Simulation summary

## orthorhombic IrO5W (Amm2, no. 38), N at the O position (next to 2 Ir and 1 W), 1 in every 20 substituted
r2SCAN results
near-Fermi-level density of states (DOS, window half-width ≈ 0.4 eV): 0.254 states/eV per atom

## Mo3B2 (P4/mbm), Li substituting for Mo (12-fold site), 1 in 18
SG4 results
near-Fermi-level density of states (DOS, window half-width ≈ 0.4 eV): 0.469 states/eV per atom

## LaIr4B4 (P42/n)
rev-vdW-DF2 results
near-Fermi-level density of states (DOS, window half-width ≈ 0.4 eV): 0.344 states/eV per atom

## monoclinic Mo3Nb2TaW3 (Cm, no. 8)
PBEsol results
near-Fermi-level density of states (DOS, window half-width ≈ 0.4 eV): 0.487 states/eV per atom
energy of mixing ΔE_mix (reference states: Nb2TaW6 and Nb2TaMo6, both in space group C2/m): -2.020 meV/atom